First-principles data

Q: What does MGGAC give for ZrCu6Al [P4/mmm]?
A: The density of states N(E) averaged over approximately E$_{F}$ ± 0.2 eV is 0.515 states/eV per atom.

Task: estimate the PET-OMat-S (machine-learned potential) result for D019 Ti$_{3}$In [P6$_{3}$/mmc, No. 194] (+1% (0001) biaxial strain).
Answer: volume 18.4 Å³/atom

Q: What does SevenNet-0 (machine-learned potential) give for TaRuCoPt [Pmmm]?
A: The ΔH$_{f}$ is -0.42 eV atom⁻¹.

Q: What does r²SCAN+rVV10 give for GeSn$_{2}$S$_{3}$Se$_{3}$ [R3, No. 146]?
A: The conduction-band effective mass is 0.37 m0.

Task: estimate the r2SCAN meta-GGA result for AuIn$_{2}$SnBi intermetallic [P3m1, No. 156] (-1.5% (0001) biaxial strain).
Answer: volume 27.1 Å³/atom

Q: What does DFT-LDA give for PuGa$_{3}$ intermetallic [Pm-3m, No. 221]?
A: The volume is 17.8 Å³/atom.

Q: What does r2SCAN meta-GGA give for Cs6H2ClF3 [Cm]?
A: The conduction-band effective mass is 0.55 m0.

Q: What does PET-OMat-S (machine-learned potential) give for Ta3WS6 [R3] (remark: without LO-TO splitting)?
A: The maximum zone-center phonon frequency (no LO-TO splitting) is 417 cm⁻¹.

Task: estimate the DFT (PBEsol) result for NaLiB2C2 [P-6m2] (+2% uniaxial strain along [0001]).
Answer: ΔE vs. the undeformed cell 1.980 meV/atom and uniaxial stress (tension positive) 3.924 GPa

Task: estimate the PET-OMat-S (machine-learned potential) result for Mn2Co4AlGe [P4/mmm] (+3% uniaxial strain along [001], other dimensions held).
Answer: ΔE vs. the undeformed cell 9.158 meV/atom and uniaxial stress (tension positive) 8.010 GPa

Task: estimate the RPA@r²SCAN result for the zirconium cobalt phosphide ZrCo$_{2}$P$_{2}$ [P-3m1, No. 164].
Answer: ΔH$_{f}$ -0.85 eV atom⁻¹

Q: What does DFT-LDA give for the hafnium iron palladium phosphide Hf$_{2}$FePdP$_{2}$ [P-4m2, No. 115]?
A: The volume is 15.8 Å³/atom.

Q: What does WC give for ordered ScZn$_{2.5}$Hg$_{0.5}$ [Amm2, No. 38]?
A: The density of states N(E) averaged over approximately E$_{F}$ ± 0.2 eV is 0.494 states/eV per atom.

Task: estimate the r2SCAN meta-GGA result for the silver copper aluminum sulfide AgCuAl$_{2}$S$_{4}$ [I-42m, No. 121].
Answer: ΔH$_{f}$ -0.92 eV atom⁻¹

Task: estimate the r2SCAN meta-GGA result for the barium calcium mercury arsenide BaCaHg$_{2}$As$_{2}$ [P-3m1, No. 164].
Answer: volume 27.2 Å³/atom

Q: What does rev-vdW-DF2 give for In$_{2}$SnSi$_{3}$O$_{11}$ [P1, No. 1] (remark: doubtful)?
A: The directionally averaged hole effective mass (harmonic mean) is 5.460 m0.

Task: estimate the DFT (PBEsol) result for the lanthanum sodium telluride LaNa$_{3}$Te$_{3}$ [R-3, No. 148].
Answer: onset of the high-absorption region (α ≥ 10/μm) 2.575 eV, optical reflectance for 589 nm light 26.12 %, n at 589 nm 3.091, imaginary refractive index (589 nm) 0.006, n at 193 nm 1.155 and imaginary refractive index (193 nm) 1.638

Q: What does r²SCAN+D3(BJ) give for Zr$_{3}$Se$_{2}$Te$_{4}$ [P-3m1, No. 164]?
A: The volume is 29.0 Å³/atom.

Q: What does MACE-MPA-0 (machine-learned potential) give for Re$_{7}$Fe intermetallic [Fm-3m, No. 225] (remark: without LO-TO splitting)?
A: The maximum zone-center phonon frequency (no LO-TO splitting) is 126 cm⁻¹.

Task: estimate the SevenNet-l3i5 (machine-learned potential) result for Mg$_{6}$Pd$_{4}$ZnCdSi$_{4}$ [Cm, No. 8].
Answer: volume 17.1 Å³/atom

Q: What does HSE06 hybrid DFT give for In$_{3}$As$_{2}$Sb [P-3m1, No. 164] (+2.4% uniaxial strain parallel to [0001])?
A: The theoretical E$_{g}$ is 0.00 eV.

Q: What does r2SCAN meta-GGA give for Sc4NiPt3Cu4Sn4 [P-43m] (+3% biaxial strain in the (001) plane, other dimensions held) (remark: doubtful)?
A: The ΔE vs. the undeformed cell is 22.37 meV/atom.

Q: What does revM06 give for C$_{7}$H$_{7}$NO$_{2}$Se$_{4}$ [P2$_{1}$/c, No. 14] (keeping the C$_{7}$H$_{7}$NO$_{2}$S$_{4}$ lattice)?
A: The theoretical E$_{g}$ is 3.67 eV.

Q: What does HSE06 hybrid DFT give for Li$_{2}$CdSTe [P3m1, No. 156] (biaxially strained by +4.5% in the (0001) plane, cell otherwise fixed)?
A: The conduction-band effective mass is 0.17 m0.

Task: estimate the DFT (PBEsol) result for the niobium chromium carbide Nb$_{3}$Cr$_{5}$C$_{4}$ [P4mm, No. 99] ((110)-layered antiferromagnetic order).
Answer: density of states N(E) averaged over approximately E$_{F}$ ± 0.4 eV 0.596 states/eV per atom, largest atomic spin magnetic moment 1.498 μ_B and energy relative to the FM-initialized state -4.05 meV per Cr atom

Task: estimate the DFT (PBEsol) result for CoNiCu$_{3}$Al$_{5}$ intermetallic [P4mm, No. 99].
Answer: unit-cell parameter a 2.899 Å, c-axis lattice parameter 14.63 Å, ρ 5.986 g/cc and mean nearest-neighbour (NN) spacing 2.498 Å

Task: estimate the DFT (PBEsol) result for the sodium indium gallium selenide Na$_{2}$InGaSe$_{4}$ [Amm2, No. 38].
Answer: theoretical lowest direct bandgap 0.741 eV

Q: What does rev-vdW-DF2 give for Co4AgSn5 [P4/mmm]?
A: The total magnetic moment per atom is 0.22 Bohr magnetons per atom.

Task: estimate the PET-MAD-S 1.6+D3(BJ) (machine-learned potential) result for Bi$_{6}$Se$_{4}$S$_{2}$Te$_{3}$ [Cm, No. 8].
Answer: volume 30.1 Å³/atom

Task: estimate the HSE06 hybrid DFT result for Sc$_{8}$Sn$_{4}$TeSe$_{3}$ [R-3m, No. 166].
Answer: theoretical E$_{g}$ 0.00 eV

Q: What does PET-OMat-S (machine-learned potential) give for Zr$_{5}$Rh$_{4}$Co intermetallic [P4/mmm, No. 123]?
A: The arithmetic mean of the Voigt and Reuss shear moduli is 23.19 GPa, the Young's modulus (Voigt–Reuss–Hill average) is 66.28 GPa, the elastic stiffness coefficient c$_{11}$ is 164.0 GPa, the elastic stiffness coefficient c$_{12}$ is 152.0 GPa, the elastic stiffness coefficient c$_{13}$ is 141.2 GPa and the elastic stiffness coefficient c$_{33}$ is 208.3 GPa.

Q: What does DFT (PBEsol) give for Y2MnNi4Sb3 [P-4m2]?
A: The total magnetic moment per atom is 0.37 Bohr magnetons per atom.